Calculated properties

Task: estimate the r2SCAN+rVV10 result for the point defect Si_As (site 1 of 2) in Ga3NPAs in P3m1 (site fraction 1/8) (remark: doubtful: the moment doesn't fit the electron count, so bands are partly filled on this k-mesh).
Answer: total spin magnetic moment of the cell 0.775 μ_B and highest spin magnetic moment among all atomic sites 0.110 μ_B

Task: estimate the mBEEF result for the point defect I_S (site 4 of 4) in 8H-ZnS (with 3.12% iodine) (remark: doubtful: the moment doesn't fit the electron count, so bands are partly filled on this k-mesh).
Answer: total spin magnetic moment of the cell 0.778 μ_B and highest spin magnetic moment among all atomic sites 0.065 μ_B

Task: estimate the r2SCAN+rVV10 result for Mg2Ac4Ni2O11N in Pm (long dopant–dopant distance).
Answer: total spin magnetic moment of the cell 2 μ_B and highest spin magnetic moment among all atomic sites 0.628 μ_B

Task: estimate the DFT-PBEsol result for the point defect Cd_Tl in Tl2ReCl6 in Fm-3m (site fraction 1/8) (remark: not the ground state).
Answer: total spin magnetic moment of the cell 11 μ_B and highest spin magnetic moment among all atomic sites 1.800 μ_B

Task: estimate the DFT-r2SCAN result for the point defect F_i^{0} in KBa2O6I in R-3 (30 atoms/cell).
Answer: total spin magnetic moment of the cell 1 μ_B and highest spin magnetic moment among all atomic sites 0.517 μ_B

Task: estimate the HSE06+D3(BJ) result for a neutral Ga-on-Te antisite in In2Ga2S3Te in P3m1 (32-atom cell) (remark: doubtful).
Answer: total spin magnetic moment of the cell 0.000 μ_B and highest spin magnetic moment among all atomic sites 0.000 μ_B

Task: estimate the r2SCAN+D3(BJ) result for a neutral La interstitial in LaAgOSe in P4/nmm (32-atom cell).
Answer: total spin magnetic moment of the cell 1 μ_B and highest spin magnetic moment among all atomic sites 0.130 μ_B

Task: estimate the r2SCAN+rVV10 result for the point defect As_Bi in mullite-type Bi2Fe4O9 (site fraction 1/4) (remark: not the ground state).
Answer: total spin magnetic moment of the cell 40 μ_B and highest spin magnetic moment among all atomic sites 4.072 μ_B

Task: estimate the MVS result for the point defect Pb_Cu in CuH6N2Br in C2/c (site fraction 1/4).
Answer: total spin magnetic moment of the cell 0.998 μ_B and highest spin magnetic moment among all atomic sites 0.287 μ_B

Task: estimate the DFT-r2SCAN result for the point defect Ti_Fe in KFeSe2 in C2/c (site fraction 1/8).
Answer: total spin magnetic moment of the cell 4.001 μ_B and highest spin magnetic moment among all atomic sites 3.383 μ_B

Q: What does DFT-PBEsol give for F substituting for O (site 2 of 3) in RbSO2H in C2/m (1 in 16)?
A: The total spin magnetic moment of the cell is 1 μ_B and the highest spin magnetic moment among all atomic sites is 0.180 μ_B.

Q: What does DFT-r2SCAN give for the point defect Ni_Cu in sulvanite-type Cu3VTe4 in P-43m (site fraction 1/12) (remark: doubtful: the moment doesn't fit the electron count, so bands are partly filled on this k-mesh)?
A: The total spin magnetic moment of the cell is 0.655 μ_B and the highest spin magnetic moment among all atomic sites is 0.449 μ_B.